Task: estimate the DFT-r2SCAN result for Nd3Ni6Ga2 [Im-3m, no. 229].
Answer: shear modulus μ 44.5 GPa, E-modulus 116 GPa, Poisson's ratio σ 0.30, ρ 8.42 g/cm3, bulk modulus B 97.7 GPa and universal anisotropy 0.56

Task: estimate the r2SCAN+rVV10 result for C24H20BNa [I-42m, no. 121].
Answer: density of states effective mass for electrons 3.9 m_0, Nc at 300 K 1.9e+20 cm⁻³, spacing of the two lowest CBs 0.05 eV, hole eff. mass 4.3 m_0, m*_DOS,h 10 m_0 and 300 K effective density of valence-band states NV 8.5e+20 cm⁻³

Task: estimate the DFT-r2SCAN result for PdCu4Ag [Cmmm, no. 65].
Answer: ħω_p (intraband, unscreened) 7.05 eV, minimum Drude plasma frequency over polarization directions 6.77 eV, quasi-static Q_LSPR (−ε1/ε2) at 633 nm 0.80, fraction of incident sunlight absorbed by an opaque specimen 27 %, visible light transmittance of a 10 nm film 32 % and width of the energy range where the principal components of Re ε differ in sign 0.00 eV

Q: What does r2SCAN+rVV10 give for CaYAgTe3 [P2_1/m, no. 11]?
A: The mean Ag Bader volume is 21.0 Å^3, the mean Ca Bader volume is 15.3 Å^3, the mean Y Bader volume is 16.1 Å^3 and the mean Te Bader volume is 42.0 Å^3.

Q: What does r2SCAN+rVV10 give for C4H12F2Ga2N2O8P2 [P-1, no. 2]?
A: The magnitude of CQ(Ga) is 9.79 MHz, the highest nuclear quadrupole resonance frequency of gallium is 5.12 MHz, the phosphorus electric field gradient (Vzz) is -1.02 ×10²¹ V/m², the (Vxx − Vyy)/Vzz at the P site is 0.43, the fluorine electric field gradient (Vzz) is 11.1 ×10²¹ V/m² and the (Vxx − Vyy)/Vzz at the F site is 0.35.

Q: What does r2SCAN+U give for SrMoO3 [C2/m, no. 12]?
A: The VB1–VB2 splitting in the spin channel of the VBM is 0.00 eV.

Task: estimate the r2SCAN+U shifted to the HSE06 gap result for FrFeVF6 [Imma, no. 74].
Answer: n∞ 1.56, electronic dielectric constant 2.43, RI at 589 nm 1.58, birefringence Δn at long wavelengths 0.033, optical birefringence at 589 nm 0.038 and direct optical absorption onset E_onset at 1 μm⁻¹ 2.36 eV

Task: estimate the r2SCAN+rVV10 result for Sn3AsS6 [P21/m].
Answer: arsenic electric field gradient (Vzz) -14.9 ×10²¹ V/m², (Vxx − Vyy)/Vzz at the As site 0.01, magnitude of CQ(As) 112 MHz and highest nuclear quadrupole resonance frequency of arsenic 56.1 MHz

Task: estimate the r2SCAN shifted to the HSE06 gap + SOC result for KLuTe2 [R-3m, no. 166].
Answer: theoretical absorption onset relative to the band gap 1.14 eV, direct optical absorption onset E_onset at 10 μm⁻¹ 2.98 eV, direct contribution to the absorption coefficient at 589 nm 0.00 per μm and maximum theoretical PV efficiency for a 0.5-micrometer-thick absorber (direct absorption only) 3.7 %

Q: What does DFT-r2SCAN give for LiTaO3 [Pnma]?
A: The electron band mass is 0.71 m_0.

Q: What does r2SCAN+rVV10 give for C7H9Cl4Hg2NO [P-1, no. 2]?
A: The stiffness matrix element C45 is 0.8 GPa, the stiffness matrix element C46 is -0.5 GPa and the stiffness matrix element C56 is 0.5 GPa.

Q: What does DFT-r2SCAN give for Ta5Mn4Ni [P4/mmm, no. 123]?
A: The magnetic moment is 0.00 μB/atom.

Q: What does DFT-r2SCAN give for Sc5SiTe4 [I4/m, no. 87]?
A: The shear modulus μ is 38.2 GPa, the E-modulus is 95.6 GPa, the Poisson's ratio σ is 0.25, the ρ is 5.14 g/cm3, the bulk modulus B is 63.7 GPa and the universal anisotropy is 0.50.

Q: What does r2SCAN + SOC give for C13H12ClNO3S [P-1]?
A: The magnitude of the valence-band spin splitting is 0.00 meV, the VB spin-splitting coefficient α is 0.00 eV Å, the conduction-band spin splitting is 0.00 meV and the conduction-band spin-splitting coefficient α is 0.00 eV Å.

Q: What does r2SCAN+rVV10 give for Rb6SnCl8 [R-3, no. 148]?
A: The volume per atom is 33.0 Å³/atom.

Q: What does r2SCAN+rVV10 give for CaAl2Te4 [Cccm]?
A: The band gap pressure coefficient is -34.7 meV/GPa, the theoretical dE_g/d ln V is 1.05 eV, the theoretical rate of change of the minimum vertical gap with the natural logarithm of volume is -0.03 eV and the bulk modulus B is 30.2 GPa.

Q: What does DFT-r2SCAN give for Ti3PSe3 [I4132]?
A: The formation energy is -1.33 eV atom⁻¹.

Task: estimate the DFT-r2SCAN result for SrZnGa [C2/m].
Answer: partial DOS of Sr 4d states at EF per eV and Sr atom 0.56, partial DOS of Zn 3d states at EF per eV and Zn atom 0.009, partial DOS of Ga 4s states at EF per eV and Ga atom 0.028 and partial DOS of Ga 4p states at EF per eV and Ga atom 0.63

Q: What does DFT-r2SCAN give for SrMgAl2 [Cmcm, no. 63]?
A: The g(EF) is 0.39 per eV per atom.

Task: estimate the DFT-r2SCAN result for Sr2AgAu3As4 [P-4m2, no. 115].
Answer: perceptual lightness L* 69, color coordinate a* 2, CIE 1976 b* coordinate 2 and C* (CIELAB color) 3

Task: estimate the DFT-r2SCAN result for Sr3Mg4Au4 [Immm, no. 71].
Answer: partial DOS of Sr 4d states at EF per eV and Sr atom 0.58 and partial DOS of Au 5d states at EF per eV and Au atom 0.032

Q: What does r2SCAN+U give for NiFe3Sb2(PO4)6 [R3, no. 146]?
A: The maximum spin moment within an atomic sphere is 4.02 μ_B.

Q: What does DFT-r2SCAN give for ferroelastic K3Na(SeO4)2?
A: The electron band mass is 0.58 m_0.

Q: What does r2SCAN+rVV10 give for C7H7ClN2 [Cc]?
A: The convex hull distance ΔE_hull is 229 meV per atom, the cohesive energy is 4.88 eV atom⁻¹ and the ρ is 1.51 g/cm3.

Task: estimate the DFT-HSE06 result for Ca5ZnPb3 [P6_3/mcm, no. 193].
Answer: theoretical energy gap 0.00 eV

Task: estimate the DFT-r2SCAN result for Ti4VN5 [C2/m, no. 12].
Answer: theoretical energy gap 0.00 eV

Task: estimate the DFT-r2SCAN result for LiYbW2O8 [P2/c, no. 13].
Answer: density of states effective mass for electrons 30 m_0, Nc at 300 K 4.1e+21 cm⁻³, energy offset of the next same-spin conduction band 2.78 eV, hole eff. mass 31 m_0, m*_DOS,h 13 m_0 and 300 K effective density of valence-band states NV 1.1e+21 cm⁻³

Task: estimate the r2SCAN+U result for K4Np3MoO12 [C2/m, no. 12].
Answer: formation energy -2.68 eV atom⁻¹

Q: What does r2SCAN+U give for Mg14CrVO16 [Pmmm, no. 47]?
A: The magnetic moment is 0.00 μB/atom.

Q: What does r2SCAN+U give for SrSnVO5 [C2/c, no. 15]?
A: The dNN(V–O) is 1.78 angstrom, the dNN(Sn–O) is 1.98 angstrom and the dNN(Sr–O) is 2.42 angstrom.

Task: estimate the DFT-r2SCAN result for cubic Laves phase EuRh2.
Answer: stiffness matrix element C11 187 GPa, stiffness matrix element C12 112 GPa and stiffness matrix element C44 55.7 GPa

Task: estimate the r2SCAN+rVV10 result for RbNp2Cl8 [P-1, no. 2].
Answer: Np magnetic moment 3.31 μ_B